Relaxed structures from a DFT study of interstitial O near the interface of amorphous SiO2 on amorphous InGaZnO4 (model 2)

They can include metastable forms and reference structures, such as a clean host or a free molecule. Learned potentials proposed many of the starting structures, and made any amorphous part.

A periodic cell (Ga20In20O151Si35Zn20), relaxed in r2SCAN:
246
Lattice="11 0 0 0 11 0 0 0 26.7144" pbc="T T T"
In 10.89 8.989 0.046
In 8.498 5.819 0.136
O 3.419 9.101 0.111
Zn 8.869 1.054 0.237
O 6.891 1.445 0.217
O 7.453 3.907 0.51
Zn 10.824 3.512 0.654
O 6.735 6.873 0.749
Zn 5.783 0.133 0.939
O 6.678 9.438 0.935
Ga 2.431 10.529 1.07
O 9.666 10.47 1.052
Zn 2.61 7.581 1.228
O 9.637 7.708 1.229
O 9.624 2.356 1.704
O 3.932 6.288 1.687
O 4.135 0.049 1.786
O 1.374 9.164 1.822
Zn 2.448 2.496 1.925
O 1.093 4.061 2.114
O 9.125 5.288 2.148
O 1.574 0.836 2.159
In 8.41 9.207 2.278
Zn 10.679 6.586 2.399
Zn 10.534 0.695 2.461
In 7.983 3.396 2.58
In 5.719 6.631 2.585
O 3.647 3.382 3.037
O 1.464 6.846 2.954
In 2.827 5.262 3.188
O 6.657 2.017 3.394
Ga 4.532 10.274 3.449
O 7.458 7.627 3.468
O 6.761 5.052 3.647
Ga 1.614 8.601 3.648
O 8.922 10.792 3.57
O 3.512 8.765 3.723
O 6.337 10.192 3.752
In 0.096 3.614 3.869
Ga 8.484 5.955 3.866
Zn 4.887 2.402 4.097
Zn 1.902 0.815 4.316
O 0.154 1.63 4.272
Ga 7.365 0.651 4.449
O 9.16 4.038 4.425
O 4.441 6.257 4.418
O 3.853 0.642 4.494
O 10.047 6.739 4.453
O 0.906 10.016 4.64
O 1.561 4.659 5.119
Zn 6.864 8.678 5.121
Zn 10.077 0.085 5.173
Ga 5.738 5.148 5.337
Ga 3.71 7.715 5.458
O 1.783 7.781 5.558
O 8.631 1.331 5.68
O 4.595 3.643 5.674
O 5.022 9.009 5.975
In 0.24 6.344 6.147
O 6.645 6.731 6.136
O 8.283 9.566 6.112
O 6.165 0.974 6.226
Ga 2.778 3.626 6.164
O 2.357 1.808 6.294
In 9.03 3.236 6.438
O 7.059 4.23 6.411
In 4.303 0.068 6.516
Ga 1.084 9.477 6.484
O 3.966 6.669 7.033
O 10.983 10.968 6.952
O 9.556 5.308 7.134
Zn 7.842 0.393 7.309
Zn 6.128 2.708 7.261
Ga 7.739 5.795 7.332
O 2.688 9.889 7.272
Ga 0.888 1.482 7.432
O 10.884 3.017 7.439
Zn 5.558 7.742 7.5
O 10.857 8.32 7.454
Ga 9.035 8.841 7.587
O 2.787 4.116 7.927
O 8.023 2.273 8.147
O 1.063 6.104 8.202
Ga 2.965 5.958 8.375
O 8.2 7.4 8.367
O 4.425 0.622 8.59
Zn 0.012 4.503 8.689
O 8.362 10.128 8.795
Zn 3.335 2.501 8.88
O 5.393 3.074 9.006
O 1.666 1.425 9.103
O 7.189 5.242 9.076
O 5.413 8.74 9.058
Ga 0.654 7.819 9.24
In 3.538 9.721 9.182
O 2.569 7.756 9.558
Ga 8.597 2.705 9.819
O 4.164 5.764 9.819
Ga 8.709 6.175 9.826
Ga 5.647 4.652 9.925
O 0.492 9.576 10.044
Zn 9.826 10.578 10.024
O 9.957 1.511 10.176
O 9.491 4.387 10.16
O 10.324 7.068 10.251
In 7.027 8.952 10.307
In 5.285 1.352 10.424
Ga 0.689 1.994 10.528
O 1.042 3.816 10.835
O 3.688 2.636 10.858
O 7.351 2.162 11.105
Ga 3.693 7.092 11.137
O 3.486 10.596 11.068
O 7.876 7.127 11.186
O 6.095 10.633 11.313
O 8.729 9.743 11.531
Ga 2.742 3.92 11.662
In 1.563 10.118 11.747
O 5.899 4.747 11.757
Zn 10.583 4.684 11.916
O 5.299 7.875 11.869
O 0.907 1.105 12.109
O 2.98 5.692 12.241
In 9.658 7.952 12.254
O 2.704 8.272 12.291
In 7.639 0.405 12.443
Zn 6.926 3.399 12.672
In 6.683 6.423 12.777
In 4.398 9.656 12.762
O 10.778 6.306 12.864
Zn 1.464 7.053 13.183
O 0.3 9.071 13.309
O 2.595 3.425 13.434
O 6.204 1.839 13.486
O 8.08 4.748 13.53
O 10.341 3.472 13.609
O 8.16 7.596 13.835
O 2.443 10.496 13.808
O 8.996 0.744 13.855
In 0.952 2.111 13.896
O 5.624 10.476 14.191
In 3.467 5.087 14.266
O 5.277 6.236 14.414
Si 1.138 9.862 14.493
Si 9.175 4.11 14.574
Si 5.629 0.994 14.754
O 0.172 0.079 15.011
O 2.173 6.508 15.094
Si 9.529 0.003 15.154
O 4.165 1.537 15.201
O 8.96 9.517 15.343
O 8.299 3.047 15.438
Si 8.166 8.125 15.362
O 4.024 8.247 15.633
O 1.654 2.483 15.738
O 9.857 5.033 15.743
Si 5.299 7.248 15.715
O 6.601 8.159 15.811
O 1.432 8.919 15.765
O 6.601 1.167 16.056
Si 3.185 2.411 16.122
O 3.908 3.98 16.146
Si 2.519 7.773 16.069
O 9.193 0.81 16.505
Si 7.987 1.88 16.505
O 8.873 7.254 16.505
O 5.099 6.227 16.959
Si 9.404 5.849 17.072
Si 4.658 4.748 17.427
O 3.207 1.921 17.648
O 2.542 7.522 17.651
O 5.923 3.908 17.895
O 8.241 5.088 17.902
O 7.976 2.447 18.016
O 10.572 6.172 18.143
O 0.779 0.727 18.339
Si 7.412 3.86 18.536
O 3.617 4.832 18.63
Si 2.029 1.738 18.736
O 1.393 3.16 19.177
Si 2.567 7.902 19.225
O 9.883 9.707 19.187
Si 10.848 0.011 19.477
O 2.981 9.434 19.506
Si 10.847 6.521 19.71
O 1.123 7.501 19.806
O 2.885 1.067 19.942
O 3.641 7.017 20.027
O 7.401 3.917 20.149
Si 3.779 5.422 20.14
O 9.868 1.103 20.186
O 9.667 7.395 20.423
O 0.107 5.099 20.469
Si 9.261 8.963 20.542
Si 2.527 10.611 20.536
Si 1.246 3.94 20.592
O 0.926 10.522 20.6
O 5.235 5.193 20.722
O 7.66 9.021 20.885
O 2.63 4.694 20.998
Si 6.492 4.456 21.386
Si 9.313 0.605 21.636
O 7.692 0.537 21.722
O 0.992 2.774 21.68
O 9.759 9.999 21.747
O 3.131 10.529 22.006
Si 7.189 10.02 22.114
O 5.594 9.907 22.226
O 5.905 3.232 22.258
O 7.268 5.502 22.311
O 9.922 1.578 22.753
Si 4.385 10.645 22.996
Si 0.376 2.221 23.061
O 4.862 1.135 23.384
O 9.561 5.023 23.414
O 8.733 7.448 23.355
Si 5.353 2.64 23.635
Si 8.214 5.919 23.556
O 7.785 9.788 23.615
O 1.21 1.099 23.918
O 0.416 3.458 24.073
O 4.04 3.434 24.239
O 0.892 5.985 24.263
Si 8.787 8.731 24.343
O 3.933 9.955 24.374
Si 10.747 4.847 24.469
O 3.094 7.44 24.736
O 6.524 2.786 24.76
O 10.239 9.196 24.805
O 7.569 5.697 24.994
Si 1.985 6.431 25.357
Si 3.933 8.687 25.357
Si 0.714 1.008 25.474
O 5.475 8.225 25.501
O 10.204 1.434 25.675
Si 3.632 3.728 25.771
O 8.066 8.311 25.76
O 2.769 5.066 25.895
O 10.268 4.823 26.042
O 1.322 10.726 26.238
O 1.313 2.421 26.289
Si 6.474 2.95 26.378
O 2.766 2.465 26.547
O 1.237 7.167 26.584
Si 6.673 8.219 26.554
O 4.939 3.463 26.701

A periodic cell (Ga20In20O151Si35Zn20, charge -1, net moment 1 μB), relaxed in r2SCAN:
246
Lattice="11 0 0 0 11 0 0 0 26.7144" pbc="T T T"
In 8.278 5.461 0.014
Zn 9.002 1.387 0.141
O 3.58 9.108 0.126
In 10.96 9.159 0.071
O 6.847 1.345 0.276
Zn 10.784 3.622 0.588
O 6.747 6.79 0.688
O 6.994 3.918 0.831
Zn 5.775 0.016 0.882
O 9.662 10.724 0.911
O 6.714 9.348 0.951
Ga 2.546 10.563 1.114
Zn 2.664 7.617 1.206
O 9.819 8.044 1.435
Zn 2.412 2.598 1.672
O 3.95 6.299 1.682
O 4.19 0.054 1.846
O 1.463 9.223 1.799
O 9.654 2.564 1.911
O 1.097 4.147 1.989
O 1.612 0.918 2.141
O 9.093 5.395 2.06
Zn 10.687 6.612 2.3
In 8.443 9.35 2.255
Zn 10.55 0.794 2.379
In 5.741 6.649 2.546
In 7.901 3.421 2.704
O 1.463 6.868 2.926
O 3.545 3.357 2.969
In 2.818 5.275 3.158
O 7.443 7.676 3.431
O 6.608 2.051 3.523
Ga 4.562 10.268 3.495
O 8.937 10.9 3.541
Ga 1.606 8.611 3.619
In 0.026 3.604 3.683
O 6.769 5.107 3.667
O 3.512 8.774 3.726
Ga 8.494 6.053 3.794
O 6.366 10.206 3.775
Zn 4.801 2.421 4.031
Zn 1.923 0.847 4.206
O 0.197 1.679 4.294
O 9.17 4.121 4.427
O 4.428 6.267 4.406
O 10.039 6.797 4.447
O 3.846 0.646 4.503
Ga 7.355 0.668 4.489
O 0.914 10.035 4.608
Zn 10.118 0.154 5.124
O 1.52 4.648 5.066
Zn 6.863 8.676 5.101
Ga 5.724 5.165 5.321
Ga 3.701 7.725 5.436
O 1.772 7.79 5.545
O 4.563 3.667 5.626
O 8.642 1.351 5.694
O 5.006 9.031 5.965
Ga 2.748 3.642 6.125
In 0.244 6.319 6.081
O 6.631 6.751 6.14
O 8.263 9.582 6.102
O 6.167 0.958 6.274
O 2.403 1.816 6.345
In 9.043 3.266 6.409
O 7.043 4.242 6.404
Ga 1.075 9.483 6.447
In 4.269 0.103 6.517
O 10.978 10.978 6.927
O 3.954 6.695 7.027
Zn 6.135 2.711 7.24
O 9.549 5.32 7.155
Zn 7.854 0.406 7.31
Ga 7.725 5.805 7.319
O 2.667 9.897 7.269
Ga 0.89 1.485 7.41
O 10.876 3.013 7.447
O 10.851 8.334 7.442
Zn 5.545 7.771 7.479
Ga 9.035 8.847 7.555
O 2.78 4.128 7.899
O 8.03 2.295 8.14
O 1.054 6.114 8.172
Ga 2.956 5.961 8.351
O 8.192 7.419 8.364
O 4.403 0.616 8.598
Zn 10.984 4.527 8.648
Zn 3.318 2.5 8.838
O 8.367 10.132 8.786
O 5.388 3.07 8.987
O 1.647 1.421 9.099
O 7.177 5.255 9.07
O 5.399 8.726 9.068
Ga 0.642 7.819 9.202
In 3.525 9.712 9.165
O 2.557 7.752 9.551
Ga 8.59 2.715 9.809
O 4.15 5.755 9.806
Ga 8.705 6.181 9.805
Ga 5.637 4.649 9.904
O 0.486 9.572 10.029
Zn 9.833 10.582 10.002
O 9.932 1.512 10.206
O 9.479 4.393 10.159
O 10.325 7.066 10.238
In 7.046 8.96 10.265
In 5.273 1.347 10.404
Ga 0.674 1.994 10.517
O 3.678 2.631 10.829
O 1.03 3.807 10.849
O 7.338 2.165 11.099
Ga 3.683 7.083 11.116
O 3.485 10.583 11.06
O 7.872 7.133 11.172
O 6.095 10.627 11.303
O 8.731 9.745 11.515
Ga 2.734 3.904 11.643
O 5.888 4.739 11.744
In 1.56 10.11 11.725
Zn 10.563 4.677 11.902
O 5.282 7.854 11.877
O 0.906 1.096 12.097
O 2.971 5.676 12.226
In 9.655 7.95 12.23
O 2.69 8.259 12.276
In 7.647 0.411 12.411
Zn 6.905 3.389 12.666
In 4.397 9.643 12.742
In 6.68 6.416 12.752
O 10.756 6.296 12.857
Zn 1.46 7.014 13.132
O 0.285 9.072 13.28
O 2.616 3.392 13.419
O 6.183 1.829 13.488
O 8.078 4.732 13.518
O 10.346 3.462 13.609
O 8.99 0.73 13.843
O 8.155 7.582 13.822
O 2.437 10.485 13.795
In 0.961 2.097 13.881
In 3.484 5.055 14.239
O 5.593 10.461 14.196
O 5.292 6.192 14.411
Si 1.13 9.842 14.466
Si 9.173 4.097 14.564
Si 5.616 0.978 14.756
O 0.169 0.054 15.004
O 2.164 6.467 15.035
Si 9.527 10.985 15.137
O 4.164 1.523 15.249
Si 8.158 8.11 15.348
O 8.947 9.504 15.334
O 8.293 3.03 15.42
O 4.017 8.205 15.598
O 1.641 2.453 15.734
O 9.845 5.016 15.744
Si 5.298 7.215 15.702
O 1.425 8.881 15.726
O 6.593 8.138 15.8
O 6.608 1.136 16.046
Si 2.507 7.726 16.009
Si 3.165 2.398 16.147
O 3.871 3.974 16.153
O 9.201 0.796 16.489
Si 7.99 1.859 16.485
O 8.867 7.243 16.495
O 5.099 6.207 16.956
Si 9.38 5.835 17.068
Si 4.645 4.73 17.424
O 2.518 7.428 17.581
O 3.172 1.943 17.687
O 5.906 3.862 17.849
O 8.202 5.074 17.875
O 7.983 2.426 17.995
O 10.53 6.153 18.161
O 0.746 0.79 18.403
Si 7.391 3.831 18.506
O 3.629 4.819 18.648
Si 2.028 1.753 18.81
Si 2.562 7.886 19.131
O 9.823 9.796 19.247
O 1.426 3.171 19.292
O 2.961 9.436 19.317
Si 10.845 0.048 19.548
Si 10.843 6.542 19.712
O 1.126 7.514 19.745
O 2.884 1.022 19.986
O 3.65 7.051 19.965
O 7.368 3.873 20.11
Si 3.803 5.462 20.136
O 9.968 1.149 20.369
O 9.692 7.439 20.434
O 0.124 5.144 20.502
Si 2.544 10.515 20.468
Si 9.288 9.003 20.611
O 0.949 10.43 20.57
Si 1.27 4.001 20.677
O 5.272 5.265 20.693
O 2.66 4.768 21.031
O 7.703 9.068 20.981
Si 6.498 4.463 21.355
Si 9.428 0.604 21.812
O 0.998 2.895 21.815
O 9.84 9.987 21.836
O 7.805 0.565 21.889
O 3.166 10.22 21.899
O 5.87 3.278 22.23
O 7.371 5.506 22.19
Si 7.258 10.049 22.234
O 5.669 9.931 22.293
Si 4.346 10.591 22.927
O 4.576 1.169 23.042
O 10.076 1.521 22.964
Si 0.476 2.311 23.222
O 9.603 5.047 23.43
O 8.779 7.444 23.37
Si 5.192 2.58 23.513
Si 8.228 5.916 23.5
O 7.848 9.771 23.722
O 1.43 1.291 24.054
O 3.914 3.43 24.093
O 0.442 3.542 24.245
O 0.965 6.065 24.236
Si 8.87 8.696 24.402
O 3.968 9.976 24.362
Si 10.786 4.98 24.505
O 6.291 2.431 24.668
O 3.218 7.43 24.756
O 10.318 9.205 24.824
O 7.438 5.651 24.854
Si 2.071 6.445 25.361
O 5.608 8.285 25.436
Si 4.042 8.7 25.354
Si 1.311 1.352 25.689
Si 3.559 3.617 25.664
O 8.193 8.208 25.812
O 2.788 5.032 25.865
O 8.242 3.111 26.006
O 10.294 5.072 26.064
O 10.94 1.937 26.285
O 2.514 2.42 26.252
Si 6.52 2.805 26.286
O 1.592 10.863 26.252
O 4.892 3.324 26.526
Si 6.761 8.161 26.541
O 1.32 7.224 26.561

A periodic cell (Ga20In20O151Si35Zn20, charge -1, net moment 1 μB), relaxed in r2SCAN:
246
Lattice="11 0 0 0 11 0 0 0 26.7144" pbc="T T T"
In 8.357 5.642 0.092
O 3.548 9.015 0.147
In 10.947 8.959 0.084
O 6.515 1.438 0.208
Zn 10.747 3.461 0.621
O 7.305 3.835 0.564
O 6.698 6.796 0.732
O 9.669 10.53 0.833
Zn 5.685 10.982 0.849
O 6.686 9.361 0.897
Ga 2.496 10.502 1.139
Zn 2.637 7.54 1.229
O 9.696 7.858 1.375
Zn 2.377 2.554 1.708
O 3.919 6.223 1.701
O 1.398 9.169 1.805
O 4.119 0.002 1.872
O 1.097 4.11 2
O 9.781 2.552 2.096
O 9.064 5.335 2.106
Zn 10.45 0.718 2.17
O 1.498 0.879 2.151
In 8.391 9.26 2.261
Zn 10.652 6.577 2.415
In 7.924 3.4 2.601
In 5.694 6.624 2.59
O 1.459 6.837 2.929
O 3.526 3.284 3.004
In 2.794 5.211 3.196
O 6.633 2.041 3.454
O 7.426 7.633 3.451
Ga 4.57 10.24 3.522
O 9.003 10.865 3.464
O 6.746 5.053 3.643
Ga 1.608 8.574 3.644
In 0.024 3.516 3.702
O 3.516 8.738 3.705
O 6.396 10.199 3.725
Ga 8.473 5.973 3.857
Zn 4.833 2.397 4.048
Zn 1.925 0.803 4.144
Ga 7.389 0.665 4.433
O 9.17 4.117 4.447
O 4.427 6.245 4.423
O 3.835 0.626 4.504
O 10.024 6.788 4.454
O 0.92 10.021 4.6
O 0.392 1.787 4.684
Zn 10.192 0.208 5.07
O 1.56 4.654 5.093
Zn 6.864 8.664 5.107
Ga 5.741 5.137 5.327
Ga 3.707 7.716 5.446
O 1.773 7.781 5.538
O 8.666 1.331 5.637
O 4.586 3.655 5.625
O 5.018 9.034 5.93
In 0.253 6.298 6.096
O 6.648 6.725 6.131
O 8.258 9.571 6.096
O 6.176 0.961 6.233
Ga 2.781 3.652 6.162
In 9.088 3.241 6.412
O 7.071 4.223 6.402
In 4.259 0.144 6.536
Ga 1.082 9.484 6.458
O 2.581 1.828 6.553
O 10.998 10.973 6.929
O 3.965 6.718 7.041
Zn 6.166 2.695 7.244
O 9.57 5.306 7.154
Zn 7.864 0.379 7.263
Ga 7.745 5.782 7.32
O 2.691 9.867 7.264
Ga 0.925 1.482 7.389
O 10.857 8.328 7.438
O 10.905 3.006 7.489
Zn 5.573 7.774 7.466
Ga 9.042 8.835 7.547
O 2.802 4.166 7.928
O 8.062 2.265 8.118
O 1.064 6.125 8.185
Ga 2.973 5.988 8.375
O 8.204 7.402 8.352
O 4.452 0.58 8.617
Zn 0.036 4.518 8.686
Zn 3.314 2.473 8.804
O 8.378 10.123 8.773
O 5.402 3.06 8.979
O 1.643 1.39 9.115
O 7.193 5.235 9.069
O 5.422 8.711 9.063
Ga 0.648 7.816 9.208
In 3.549 9.698 9.167
O 2.569 7.749 9.567
Ga 8.601 2.711 9.795
O 4.178 5.771 9.819
Ga 8.713 6.173 9.806
Ga 5.644 4.638 9.903
O 0.494 9.561 10.039
Zn 9.847 10.58 9.981
O 9.928 1.505 10.233
O 9.488 4.388 10.165
O 10.331 7.059 10.242
In 7.056 8.964 10.271
In 5.276 1.349 10.415
Ga 0.675 1.99 10.517
O 3.684 2.642 10.813
O 1.035 3.81 10.841
O 7.343 2.174 11.087
Ga 3.701 7.088 11.134
O 3.5 10.578 11.063
O 7.883 7.132 11.171
O 6.111 10.63 11.312
O 8.747 9.745 11.508
Ga 2.743 3.909 11.638
O 5.904 4.741 11.745
In 1.574 10.119 11.726
Zn 10.574 4.68 11.909
O 5.3 7.863 11.884
O 0.916 1.102 12.103
O 2.975 5.682 12.231
In 9.671 7.952 12.226
O 2.708 8.267 12.295
In 7.679 0.425 12.391
Zn 6.92 3.393 12.665
In 6.695 6.418 12.754
In 4.414 9.651 12.751
O 10.776 6.301 12.864
Zn 1.469 7.036 13.156
O 0.3 9.078 13.288
O 2.627 3.405 13.417
O 6.209 1.827 13.484
O 8.088 4.731 13.533
O 10.356 3.461 13.616
O 8.179 7.581 13.825
O 2.444 10.506 13.798
O 8.984 0.723 13.861
In 0.979 2.102 13.885
In 3.484 5.075 14.243
O 5.596 10.466 14.211
O 5.298 6.212 14.407
Si 1.141 9.859 14.47
Si 9.186 4.096 14.574
Si 5.633 0.985 14.752
O 0.177 0.07 15.008
O 2.185 6.488 15.083
O 4.181 1.545 15.232
Si 9.535 10.984 15.15
O 8.312 3.035 15.443
Si 8.18 8.106 15.352
O 8.986 9.492 15.351
O 4.037 8.234 15.6
O 1.663 2.48 15.735
Si 5.314 7.239 15.695
O 1.441 8.906 15.735
O 9.866 5.016 15.751
O 6.612 8.155 15.791
Si 2.532 7.764 16.037
O 6.612 1.149 16.052
Si 3.19 2.42 16.137
O 3.905 3.991 16.151
O 9.202 0.79 16.504
Si 7.996 1.86 16.499
O 8.862 7.228 16.509
O 5.119 6.233 16.953
Si 9.412 5.832 17.079
Si 4.673 4.755 17.421
O 2.563 7.537 17.624
O 3.2 1.96 17.676
O 5.935 3.902 17.87
O 8.265 5.061 17.923
O 7.98 2.421 18.015
O 10.582 6.171 18.148
O 0.779 0.794 18.405
Si 7.416 3.833 18.534
O 3.646 4.854 18.637
Si 2.051 1.779 18.793
Si 2.589 7.939 19.19
O 9.895 9.778 19.234
O 1.434 3.197 19.263
O 3.009 9.472 19.465
Si 10.877 0.058 19.552
Si 10.872 6.553 19.705
O 1.142 7.545 19.772
O 2.914 1.087 19.982
O 3.668 7.068 19.998
O 7.381 3.867 20.144
Si 3.826 5.478 20.131
O 9.951 1.129 20.353
O 9.69 7.425 20.409
O 0.155 5.158 20.501
Si 2.572 10.612 20.547
Si 9.297 8.993 20.574
O 0.975 10.51 20.623
Si 1.3 4.01 20.659
O 5.296 5.276 20.685
O 7.7 9.079 20.899
O 2.689 4.771 21.023
Si 6.501 4.47 21.375
Si 9.452 0.569 21.808
O 1.058 2.892 21.796
O 9.842 9.944 21.824
O 7.834 0.541 21.893
O 3.164 10.482 22.016
O 7.349 5.513 22.241
O 5.638 10.004 22.209
Si 7.237 10.036 22.166
O 5.834 3.3 22.255
O 10.196 1.447 22.927
Si 4.411 10.67 23.015
Si 0.564 2.267 23.194
O 4.804 1.185 23.374
O 9.571 4.884 23.416
O 8.923 7.347 23.419
Si 8.266 5.853 23.531
Si 5.249 2.711 23.631
O 7.751 9.601 23.636
O 1.532 1.266 24.04
O 0.513 3.484 24.241
O 3.884 3.464 24.163
O 0.816 6.056 24.256
Si 8.828 8.65 24.382
O 4.011 9.934 24.386
Si 10.74 4.858 24.508
O 8.404 1.412 24.742
O 3.095 7.438 24.72
O 6.333 2.942 24.793
O 7.527 5.644 24.918
O 10.203 9.312 24.875
Si 1.956 6.454 25.332
O 5.535 8.156 25.433
Si 3.991 8.646 25.357
Si 1.385 1.302 25.672
Si 3.461 3.681 25.711
O 8.128 8.165 25.789
O 2.645 5.06 25.869
Zn 9.272 0.625 26.091
O 10.227 4.867 26.064
O 1.685 10.821 26.225
O 10.983 1.804 26.283
O 2.51 2.417 26.28
Si 6.255 2.925 26.419
Si 6.696 8.134 26.531
O 1.242 7.214 26.567
O 4.74 3.549 26.695

A periodic cell (Ga20In20O151Si35Zn20), relaxed in r2SCAN:
246
Lattice="11 0 0 0 11 0 0 0 26.7144" pbc="T T T"
In 8.393 5.781 0.082
In 10.946 9.037 0.067
O 6.818 1.459 0.25
O 3.535 9.05 0.158
Zn 8.786 1.086 0.271
O 7.305 3.936 0.54
Zn 10.638 3.638 0.735
O 6.707 6.902 0.738
O 6.79 9.479 0.885
Zn 5.789 0.099 0.972
O 9.723 10.553 1.013
Ga 2.517 10.508 1.119
Zn 2.644 7.56 1.23
O 9.699 7.811 1.301
Zn 2.347 2.553 1.749
O 3.944 6.247 1.69
O 4.168 0.031 1.844
O 9.51 2.391 1.775
O 1.407 9.173 1.806
O 1.598 0.859 2.138
O 1.027 4.081 2.072
O 9.099 5.315 2.092
In 8.467 9.241 2.282
Zn 10.544 0.757 2.418
Zn 10.689 6.586 2.372
In 7.888 3.421 2.604
In 5.712 6.655 2.586
O 1.476 6.84 2.942
O 3.542 3.333 2.968
In 2.829 5.248 3.191
O 6.595 2.018 3.417
O 7.458 7.637 3.455
Ga 4.544 10.25 3.505
O 6.748 5.068 3.64
Ga 1.608 8.591 3.642
O 8.913 10.829 3.555
O 3.509 8.746 3.714
Ga 8.486 5.978 3.834
O 6.349 10.186 3.759
In 0.07 3.624 3.859
Zn 4.805 2.397 4.039
O 0.155 1.641 4.246
Zn 1.904 0.829 4.26
O 9.138 4.072 4.415
O 4.429 6.256 4.416
O 10.055 6.741 4.432
O 3.839 0.629 4.51
Ga 7.347 0.665 4.454
O 0.906 10.019 4.618
Zn 10.079 0.108 5.145
O 1.543 4.66 5.103
Zn 6.87 8.675 5.117
Ga 5.722 5.145 5.33
Ga 3.698 7.712 5.456
O 4.558 3.649 5.613
O 1.772 7.783 5.551
O 8.625 1.347 5.669
O 5.008 9.017 5.958
In 0.227 6.348 6.137
O 6.633 6.736 6.127
O 8.285 9.569 6.104
O 6.164 0.961 6.244
Ga 2.76 3.628 6.154
O 2.35 1.812 6.293
In 9.017 3.252 6.428
O 7.03 4.23 6.41
In 4.285 0.081 6.527
Ga 1.075 9.486 6.466
O 10.972 10.977 6.929
O 3.96 6.675 7.031
O 9.538 5.316 7.128
Zn 7.85 0.394 7.301
Zn 6.134 2.693 7.265
Ga 7.721 5.801 7.326
O 2.674 9.888 7.27
Ga 0.876 1.488 7.418
O 10.878 3.027 7.418
O 10.852 8.325 7.444
Zn 5.55 7.754 7.487
Ga 9.031 8.843 7.58
O 2.788 4.121 7.916
O 8.026 2.279 8.14
O 1.053 6.103 8.189
Ga 2.957 5.962 8.37
O 8.188 7.406 8.361
O 4.406 0.625 8.594
Zn 0.002 4.504 8.681
O 8.361 10.13 8.79
Zn 3.325 2.502 8.87
O 5.388 3.07 9.001
O 5.405 8.745 9.05
O 1.651 1.431 9.092
O 7.181 5.244 9.07
Ga 0.647 7.821 9.227
In 3.526 9.717 9.178
O 2.561 7.749 9.549
Ga 8.59 2.706 9.816
O 4.158 5.762 9.812
Ga 8.703 6.176 9.816
Ga 5.641 4.649 9.918
O 0.489 9.577 10.033
Zn 9.822 10.578 10.022
O 9.949 1.511 10.174
O 9.485 4.388 10.152
O 10.317 7.071 10.238
In 7.023 8.951 10.296
In 5.272 1.349 10.425
Ga 0.682 1.995 10.523
O 3.677 2.636 10.848
O 1.036 3.816 10.829
O 7.343 2.16 11.101
Ga 3.69 7.087 11.131
O 3.483 10.594 11.062
O 7.871 7.127 11.178
O 6.089 10.629 11.307
O 8.723 9.742 11.524
Ga 2.734 3.918 11.657
In 1.559 10.117 11.739
O 5.896 4.744 11.75
Zn 10.575 4.681 11.909
O 5.295 7.871 11.863
O 0.906 1.104 12.102
O 2.977 5.688 12.236
In 9.654 7.951 12.245
O 2.699 8.269 12.279
In 7.63 0.402 12.438
Zn 6.922 3.396 12.669
In 6.682 6.419 12.768
In 4.393 9.65 12.758
O 10.773 6.305 12.852
Zn 1.462 7.045 13.171
O 0.299 9.069 13.298
O 2.598 3.418 13.428
O 6.19 1.839 13.481
O 8.083 4.744 13.519
O 10.345 3.469 13.601
O 8.996 0.737 13.842
O 8.16 7.588 13.827
O 2.445 10.492 13.798
In 0.955 2.107 13.892
O 5.618 10.475 14.184
In 3.47 5.08 14.259
O 5.282 6.225 14.408
Si 1.139 9.857 14.482
Si 9.179 4.107 14.565
Si 5.623 0.991 14.752
O 0.175 0.075 14.998
O 2.173 6.503 15.078
Si 9.531 10.995 15.139
O 4.164 1.532 15.219
O 8.964 9.51 15.329
O 8.302 3.042 15.424
Si 8.168 8.118 15.354
O 4.028 8.242 15.61
O 1.651 2.475 15.736
O 9.862 5.028 15.735
Si 5.302 7.243 15.706
O 6.604 8.154 15.803
O 1.435 8.914 15.753
O 6.608 1.157 16.045
Si 3.179 2.412 16.13
O 3.898 3.983 16.144
Si 2.523 7.768 16.05
O 9.2 0.802 16.49
Si 7.994 1.871 16.488
O 8.878 7.249 16.498
O 5.095 6.228 16.953
Si 9.414 5.846 17.065
Si 4.662 4.746 17.42
O 2.554 7.513 17.63
O 3.199 1.946 17.664
O 5.935 3.902 17.856
O 8.254 5.08 17.895
O 7.987 2.435 17.999
O 10.582 6.175 18.136
O 0.785 0.756 18.374
Si 7.419 3.847 18.512
O 3.64 4.822 18.64
Si 2.042 1.756 18.771
O 1.409 3.167 19.24
Si 2.59 7.906 19.201
O 9.895 9.74 19.217
Si 10.873 0.028 19.519
O 3.005 9.442 19.466
Si 10.865 6.535 19.7
O 1.147 7.509 19.788
O 2.911 1.071 19.959
O 3.675 7.03 20
O 7.394 3.885 20.12
Si 3.803 5.436 20.14
O 9.918 1.111 20.274
O 9.689 7.409 20.414
O 0.117 5.126 20.478
Si 2.568 10.599 20.526
Si 1.26 3.978 20.636
Si 9.295 8.975 20.569
O 0.969 10.507 20.61
O 5.252 5.194 20.733
O 7.701 9.041 20.934
O 2.645 4.741 21.013
Si 6.514 4.438 21.367
Si 9.4 0.585 21.729
O 7.779 0.533 21.848
O 1.001 2.863 21.77
O 9.826 9.972 21.791
O 3.196 10.48 21.982
O 7.338 5.486 22.244
Si 7.254 10.011 22.193
O 5.943 3.217 22.255
O 5.66 9.898 22.307
O 10.056 1.52 22.85
Si 4.41 10.622 23.018
Si 0.449 2.273 23.163
O 4.853 1.126 23.39
O 9.593 4.952 23.418
O 8.823 7.386 23.364
Si 8.25 5.869 23.522
Si 5.347 2.639 23.621
O 7.859 9.723 23.678
O 1.407 1.225 23.985
O 4.02 3.442 24.165
O 0.5 3.49 24.21
O 0.896 6.028 24.274
Si 8.877 8.657 24.367
O 3.908 9.931 24.382
Si 10.765 4.881 24.504
O 6.48 2.783 24.781
O 3.179 7.379 24.794
O 10.322 9.138 24.829
O 7.529 5.64 24.921
Si 2.014 6.406 25.378
O 5.57 8.3 25.445
Si 3.992 8.665 25.375
Si 1.42 1.269 25.599
O 9.879 1.726 25.556
Si 3.522 3.607 25.693
O 8.155 8.188 25.777
O 2.712 4.985 25.891
O 10.233 4.927 26.058
O 2.566 2.33 26.208
O 1.601 10.807 26.223
O 0.114 1.998 26.334
Si 6.365 2.941 26.397
Si 6.733 8.242 26.534
O 1.276 7.17 26.596
O 4.804 3.375 26.676
